Calculated properties

formula	system	theory	remark	quadrupole coupling C_Q of ⁷¹Ga [MHz]
non-crystalline InGaZnO$_4$ formed by cooling at 270 kelvin per picosecond	Ga atom (bonded to 5 O; 3.84 Å from the defect) at an O vacancy holding two H (charge 0; as two H on metals; the missing O was bonded to 2 Ga and 1 Zn; nearest metals Zn at 1.8 Å, Ga at 2.0 Å, Ga at 2.2 Å, In at 3.6 Å and Zn at 3.7 Å)	LAK on r²SCAN geometries	such values missed their lab check; a learned potential made the glass; includes a lasting rearrangement of the glass	-26.5